First-principles data

- (0 1 0)-oriented BaPdO3 surface in C2/m, monoclinic, film thickness 11.3 Å: r2SCAN+D3(BJ) conduction band minimum below the vacuum level 3.80 eV
- NiBi2F8, Pb_Bi center in a sheet, 1 in every 6 substituted: SCAN+rVV10 (remark: not the ground state) conduction band minimum below the vacuum level 7.66 eV
- CdTe in Pbca, (010) surface, 18.4 Å film: rVV10 conduction band minimum below the vacuum level 4.33 eV [experiment: CdTe (F-43m): electron affinity = 4.5 eV (300 K)]
- (11-20)-oriented BaRhBiO6 surface in P312, trigonal, film thickness 8.1 Å: GGA-PBEsol conduction band minimum below the vacuum level 5.94 eV
- (11-20)-oriented CdInPSe surface in R3m, rhombohedral, film thickness 10.5 Å: r²SCAN conduction band minimum below the vacuum level 4.15 eV
- P in P-3m1, trigonal, 2D form, 1L: HSEsol conduction band minimum below the vacuum level 4.01 eV
- (11-20)-oriented SrHgPb surface in P6_3mc, hexagonal, film thickness 5.0 Å: rev-vdW-DF2 conduction band minimum below the vacuum level 3.30 eV
- (1 0 0)-oriented alpha-Na2UO4 surface, film thickness 8.5 Å: HISS+SOC conduction band minimum below the vacuum level 3.09 eV
- (11-20)-oriented SrPtWO6 surface in P312, trigonal, film thickness 10.5 Å: LDA (remark: doubtful: a missing or small moment may come from starting with too little spin, or none) conduction band minimum below the vacuum level 5.90 eV
- CdZn3S2Se2 in Cm, (010) surface, 5.9 Å film: r2SCAN+D4 conduction band minimum below the vacuum level 3.60 eV
- CsRbBr2F2 in I4mm, (100) surface, 4.2 Å film: HSEsol+SOC conduction band minimum below the vacuum level 2.01 eV
- ScInN2 in Pmma, (100) surface, 11.3 Å film: HISS conduction band minimum below the vacuum level 3.38 eV
- GaAl3N2P2 in P3m1, (11-20) surface, 3.5 Å film: HSE conduction band minimum below the vacuum level 2.82 eV
- CuAsF5 in C2/c, monoclinic, 2D form, 2-layer slab: r2SCAN+D3(BJ) (remark: not the ground state) conduction band minimum below the vacuum level 6.92 eV
- In5GaSe3S3 in Cm, sheet, 1 layer: rev-vdW-DF2 conduction band minimum below the vacuum level 4.58 eV
- ZnO in Pnma, (100) surface, 19.8 Å film: r²SCAN conduction band minimum below the vacuum level 4.74 eV [experiment: ZnO (P63mc): electron affinity = 4.3 eV (n-type)]
- TiSe in P-6m2, (11-20) surface, 6.7 Å film: r2SCAN+SOC conduction band minimum below the vacuum level 3.84 eV
- CrSiTe3 in R-3, sheet, 2 layers: HSE conduction band minimum below the vacuum level 4.42 eV
- (0001)-oriented Ba3AlN3 surface in P6_3/m, hexagonal, film thickness 11.1 Å: PBEsol+D3(BJ) conduction band minimum below the vacuum level 1.68 eV
- (1 0 0)-oriented Na2CN2 surface in C2/m, monoclinic, film thickness 14.2 Å: r²SCAN conduction band minimum below the vacuum level 1.32 eV
- (10-11)-oriented CaZn2P2 surface in P-3m1, trigonal, film thickness 12.3 Å: r²SCAN conduction band minimum below the vacuum level 3.77 eV
- (1 0 0)-oriented K2AgVSe4 surface in Fddd, orthorhombic, film thickness 5.9 Å: r²SCAN conduction band minimum below the vacuum level 3.76 eV
- KLi2Sb, (010) thin film, slab thickness of about 14 Å, surface indexed in the ordered cell: TM conduction band minimum below the vacuum level 1.94 eV
- (0 1 0)-oriented In4AlN5 surface in Cm, monoclinic, film thickness 6.9 Å: HSE conduction band minimum below the vacuum level 4.22 eV